## gaseous Sc(N(CH3)2)Cp2
ωB97X-D3(BJ) results
dipole moment: 0.50 D

## antiferrodistortive strontium titanate, Cu_Ti defect, M_tot = 1 μ_B at q = +2, M_tot = 0 μ_B at q = +1
DD-r²SCAN + one-dimensional multiphonon theory with HSE06 coupling results
remark: a lower electronic state was found; depends on the cell's size; may include a distortion of the host itself; from an extrapolated curve; other routes probably dominate; such values missed their lab check badly, and real capture can be far faster
direct NMP hole capture cross section, 300 K, charge state +1: 4.5e-17 cm²

## amorphous Ta3N5, reaction Ta-N + NH3 → Ta-NH2 + H-N of one molecule with one Ta-N bond, lowest found in a search over such bonds
r²SCAN+rVV10 results
remark: this method missed its lab check on reaction energies; a learned potential made the glass; the search is unsure in glasses with a metal; the attacked bond doesn't fully break
reaction energy ΔE referenced to the isolated molecule and the bare glass, negative if favorable: -0.68 eV

## silicon (001) (clean, 2x1 reconstruction), band of the Si-O stretch of OH bonded to Si (mixed with the motion of the slab's own bonds; bend of OH bonded to Si; one mode per cell) at the reacting site after the step H2O(g) → OH* + H* (at the two atoms of one dimer (bare Si and bare Si)), slab model with a cell area of 2.4 nm²
r²SCAN+rVV10 results
remark: the product may have lower forms
wave number (harmonic): 883 cm-1
harmonic frequency with H replaced by D: 843 cm-1

## cubic diamond (carbon), Mg_C-V_C complex, M_tot = 1 μ_B at q = +1, M_tot = 0 μ_B at q = 0
HISS + one-dimensional multiphonon theory with HSE06 coupling results
remark: the spin is unsure; may be a broken-symmetry spin state; from an extrapolated curve; such values missed their lab check badly, and real capture can be far faster
direct NMP hole capture cross section, 300 K, charge state 0: 3.8e-17 cm²

## monoclinic ordered Ga₀.₁₂₅Al₀.₈₇₅N (space group Cm, monoclinic), Sc_Al defect, chemically ordered alloy, host site 2a with 4-fold N coordination, d_avg = 1.90 Å, in the growth limit that most favors the defect, μ_Sc = -3.06 eV and μ_Al = -1.96 eV vs. the elements
r²SCAN with HSE06 band edges + a polaron self-interaction correction results
remark: not checked against measurements
formation energy at the VBM for charge state +1: 1.19 eV

## non-crystalline In–Ga–Zn oxide with [In]:[Ga]:[Zn] = 2:3:1, O atom (of a hydroxyl; neighbours In at 2.23 Å (which has 6 O), In at 2.26 Å (5 O), In at 2.40 Å (6 O); H at 0.984 Å; 0.98 Å from the defect) at interstitial H (charge +1; as a hydroxyl; nearest metals Ga at 2.5 Å, In at 2.6 Å, In at 2.6 Å, In at 2.8 Å and Zn at 3.2 Å), spectral broadening 1 eV, measured ZnO peak used as the energy calibration standard
LAK with a full core hole on r²SCAN geometries results
remark: not checked against measurements; a learned potential made the glass; includes a lasting rearrangement of the glass
O K-edge absorption cross section at the 1st of 3 peaks: 1.05 Mb
oxygen K-edge photoabsorption cross section at peak 2 of 3: 1.31 Mb
peak absorption cross section σ_peak at the oxygen K edge (3rd peak out of 3): 1.26 Mb

## excess Hf atom in non-crystalline Ru₈₀P₂₀, geometry-optimized from the largest cavities, site average
PBEsol on r²SCAN geometries results
remark: not checked against measurements; a learned potential made the glass; other atoms move most in some hops
solution energy at the saddle point of the lowest-barrier hop, relative to bulk Hf: 1.21 eV

## the aqueous cleavage of the Si-O bond of Si(CH3)2(OH)-OSiH3 (a cluster model of a low-k organosilicate) by F⁻ with NH4⁺, 3 further explicit waters, etchant at 1 mol/L, its parts already together, associative path
ωB97M-V/SMD//B3LYP-D4 results
remark: this method missed its lab check
Gibbs free energy of association of the separated reactants into the reactant complex at 25 °C: 20.8 kJ mol⁻¹
Gibbs free energy change at 25 °C from the separated reactants to transition state 1 (Si-F bond-forming step): 63.6 kJ mol⁻¹
Gibbs energy of the addition intermediate at 25 °C measured from the isolated reactants: 56.5 kJ mol⁻¹
ΔG‡(TS2) with respect to the separated reactants for Si–O bond scission at 25 °C: 73.3 kJ mol⁻¹
Gibbs free energy of the product complex relative to the separated reactants at 25 °C: 37.1 kJ mol⁻¹

## regular Si-Si bond with added 2 F near the interface of SiO2 on relaxed Si0.25Ge0.75(001), d_int = 0.7 Å (in Si₀.₂₅Ge₀.₇₅, from interface #2)
HSE06 results
remark: one site in one model
net spin moment of the cell at charge +2: 0.00 Bohr magnetons

## aqueous cleavage of the Ge-O bond of GeH(GeH3)2-OH (a cluster model of germanium) by OH⁻, 3 additional explicit H₂O, etchant at 1 mol L⁻¹, associative reaction path
B3LYP-D4/C-PCM results
remark: this method missed its lab check
free energy difference at 25 °C between the two points that fix the ωB97M-V barrier (upper minus lower): 42.5 kJ mol⁻¹

## TiN(111), with a full layer of NH in the places of the next N, one impact of a neutral 25 eV Ar atom, incident along the normal, on a line that passes 1.44 Å from H 1.0 Å above the top and 1.54 Å from H 1.0 Å above the top, slab at 0 K
r²SCAN molecular dynamics results
remark: one trajectory, not a mean
kinetic energy of the retained atoms at the end of the 237 fs run: 6.75 eV
potential-energy increase ΔEp in the final frame, at 237 fs: 9.10 eV
accumulated damping loss E_damp to the surrounding solid at the last time step (t = 237 fs): 5.28 eV

## non-crystalline In–Ga–Zn oxide with [In]:[Ga]:[Zn] = 3:2:1, O atom (bonded to 3 In and 1 Zn at 2.04 to 2.26 Å), defect-free, melt-quenched sample 6
HSE06 on r²SCAN geometries results
remark: such values missed their lab check; a learned potential made the glass; the sign means little, as η is near 1
¹⁷O quadrupolar coupling constant C_Q: -2.00 MHz

## F in fcc Al at the Σ = 11 symmetric tilt boundary, GB plane (113), rotation axis [1-10], areal solute density 1/0.93 nm⁻²
RPBE results
remark: only its sign in r2SCAN was checked against measurements
Rice-Wang strengthening energy per solute atom (positive = strengthening, negative = embrittling), solute in its most stable site on either fracture surface: -1.44 eV

## Mo3Al (space group Pm-3n), B migration by the interstitial mechanism
r2SCAN results
remark: not checked against measurements
migration barrier for 3D diffusion without ZPE correction: 0.61 eV
ZPE-corrected migration barrier for 3D diffusion: 0.57 eV

## near-interface O vacancy complexed with 2 H atoms at HfO₂/Si(001), 2.7 Å into the amorphous HfO₂ from interface 1, the upper (001) face of silicon against HfO₂
HISS results
remark: one site in one model; the passivant doesn't stay bonded at the defect; the same calculation in HSE06 missed its lab check
thermodynamic charge-state transition energy (+4/+2) from the top of the silicon valence band: 0.16 eV

## anatase titanium dioxide (space group I4₁/amd, tetragonal), Agᵢ defect, in the lowest-energy configuration along its migration path
r2SCAN results
remark: not checked against measurements
defect relaxation volume in charge state +1 at EF = E_VBM: 9.8 Å³
trace of the relaxation volume tensor for q = +1, EF at the CBM: 9.2 Å³

## otherwise bare GaP(110) surface, reaction H* + H* → H2(g) (recombinative desorption) at two top atoms that face each other across a trough (Ga-H and P-H), computational cell spanning 1.25 nm^2
transition-state theory on rev-vdW-DF2//r²SCAN+rVV10 results
remark: r2SCAN+rVV10 missed its lab check on barriers
barrier-crossing rate constant at 400 °C expressed as log10(k/s⁻¹): 8.6
barrier-crossing rate constant at 550 °C expressed as log10(k/s⁻¹): 9.4
barrier-crossing rate constant at 700 °C expressed as log10(k/s⁻¹): 10.0

## tetragonal ZrO₂ (zirconia) (space group P4₂/nmc, tetragonal), Be_Zr defect, best-case growth conditions for incorporation, μ_Be = -4.85 eV and μ_Zr = -8.96 eV with the elemental standard states as zero
r²SCAN with HSE06 band edges results
remark: not checked against measurements
formation energy at the VBM for charge state +2: 0.94 eV
formation energy at the VBM for charge state 0: 4.28 eV

## unpassivated a-InGaZnO₄, recoil ejection of Zn from the surface, 11.84 eV Zn recoil perpendicular to and away from the surface, site 1.55 Å below the outermost atom, 3 Zn–O surface bonds, cell area 1.16 nm², 0 K, one run
r²SCAN molecular dynamics results
remark: a learned potential made the glass
height gained by the zinc atom after 83.82 fs: 3.50 Å
height gained by the zinc atom after 104.82 fs: 4.01 Å
height gained by the zinc atom after 128.82 fs: 4.54 Å

## HfO₂ + 6.25 at.% La (cation basis), orthorhombic Pbca, antipolar, with 1.56% of O sites empty to balance the dopant charge, polar-phase (111) in-plane lattice, ε∥ = +2%, this phase in its lowest-energy epitaxial orientation, single quasirandom Hf₃₀La₂O₆₃ supercell
PBEsol results
remark: not checked against measurements
smallest of the three pseudocubic lattice parameters: 5.091 Å
bpc (apc ≤ bpc ≤ cpc): 5.109 Å
longest pseudocubic lattice parameter: 5.282 Å

## the gas-phase dissociative ionization e⁻ + LaCl3(py) → LaCl2(py) + Cl⁺ + 2 e⁻, py: pyridine
B2GP-PLYP-D3(BJ)//ωB97X-D3(BJ) results
remark: not checked against measurements
minimum energy thermochemically required for the reaction at 0 K: 17.98 eV

## hexagonal MoC (molybdenum monocarbide) (space group P-6m2, hexagonal), solute Cd atoms, chemical potentials bounded by the elemental phases or spontaneous vacancy formation, competing compounds not considered
RPBE on r²SCAN geometries results
remark: the same calculation in r2SCAN missed its lab check; this route is in doubt
equilibrium activation energy for diffusion by the C vacancy mechanism, relative to its most stable site (Mo-rich limit): 7.05 eV
activation energy for C-vacancy-mediated diffusion at equilibrium under C-rich conditions, referenced to the most stable site: 8.15 eV

## Zn2SnO4 (P4122) with Sb on 6.25% of the Zn sites (1.5×10²¹ cm⁻³), periodic array of neutral dopants, site beside 4 O, at the undoped r2SCAN lattice, site symmetry 2, no spin-orbit coupling
LAK on r²SCAN geometries results
remark: not checked against measurements
rms electron–impurity matrix element times supercell volume at momentum transfer 0.81 Å⁻¹, 1.69 eV from the band edge: 160 eV Å³

## zinc-blende Ge₀.₅Si₀.₅, Cᵢ defect, modeled as ordered, spin-1/2 defects of charge +1 at 1 × 10²⁶ m⁻³, scattering by free carriers omitted
r²SCAN + T-matrix and Boltzmann transport results
remark: this method missed its lab check on dopants that give free carriers; leaves out scattering by the defect's spin or reorientation; the real, disordered material conducts heat much less well
mean phonon-defect scattering rate τ⁻¹ at a frequency of 0.5 THz: 0.032 ns⁻¹
mean phonon-defect scattering rate τ⁻¹ at a frequency of 1 THz: 0.65 ns⁻¹
mean phonon-defect scattering rate τ⁻¹ at a frequency of 1.5 THz: 6.3 ns⁻¹
mean phonon-defect scattering rate τ⁻¹ at a frequency of 2 THz: 81 ns⁻¹
mean phonon-defect scattering rate τ⁻¹ at a frequency of 3 THz: 70 ns⁻¹
mean phonon-defect scattering rate τ⁻¹ at a frequency of 4 THz: 56 ns⁻¹

## rhombohedral barium titanate (space group R3m, rhombohedral), Taᵢ defect
HSE06 results
remark: a lower state may be missing; spin-orbit coupling matters here, and is left out; less sure for a partly filled d or f shell; an unsure finite-size correction; the host's gap is unsure; the guest may have taken a host atom's site; this method missed its lab check
charge-state transition level (5+/4+) referenced to the VBM: 1.63 eV
charge-state transition level (5+/4+) under the CBM: 2.53 eV

## vacancy-compensated Si-doped AlN in the layered hexagonal phase, kept flat, with 6.25% Si and 2.08% vacancies per cation site, epitaxial constraint: wurtzite-phase (0001), biaxial strain -3%, single quasirandom configuration, Al₄₄Si₃N₄₈
r2SCAN results
remark: the same calculation in HSE06 missed its lab check
calculated energy band gap (counting any defect levels): 4.02 eV

## F-precovered Rh(111) (9.9 F per nm²) with adsorbed HCO, periodic surface cell of 1.01 square nanometres
optB88-vdW//rev-vdW-DF2 results
remark: the same calculation in rev-vdW-DF2 missed its lab check on clean surfaces
formation energy taking CH₄(g), H₂O(g) and H₂(g) as reference states: 1.39 eV

## lateral Zr transport along the coincidence interface of the (111) face of Cu with the Si-terminated (111) face of 3C-SiC, domain-matched at 13:9 surface unit cells, 13.9° twist, SiC carrying strains of -1.4% and -1.4%
r2SCAN results
remark: this method missed its lab check; an idealized interface
energy of substitutional Zr above the most favourable Zr configuration there: 0.00 eV

## Al(CH₃CH(CH₂)CH₃)2(acac) on Al/Ru-terminated RuAl(110), acac: acetylacetonate
rev-vdW-DF2 results
maximum C-H bond length within the adsorbate: 1.20 Å
maximum Al-O bond length within the adsorbate: 1.86 Å
adsorbate C–O bond length: 1.44 Å

## O vacancy near the interface in Hf₀.₅Zr₀.₅O₂/SiO₂/Si(001), 0.1 Å into the amorphous Hf0.5Zr0.5O2 from interface 2, the first interface of SiO2 with Hf0.5Zr0.5O2, at a site bonded to 1 Si + 2 Zr
r2SCAN results
remark: one site in one model; shallow levels aren't counted; the defect moves or rebonds away from this site; includes a wider rearrangement of the stack; a lower state of another sort isn't counted; a lower structure may be missing
stable defect charge at EF − EV = 0, with EV that of Si: 2 e
most stable charge state for a Fermi level at the Si conduction-band edge: 0.00 e

## CH₃CH₂OH(ads) → CH₃CHOH(ads) + H(ads) on Ru(0001) with 1.3 nm⁻² of preadsorbed 2,3-dimethylbutadiene, 1.59 nm² cell, dmbd: 2,3-dimethylbutadiene
rev-vdW-DF2 results
remark: this method missed its lab check on clean surfaces' barriers
energy barrier for the surface reaction from the adsorbed initial state: 0.75 eV
reverse activation energy relative to the separately adsorbed products: 0.90 eV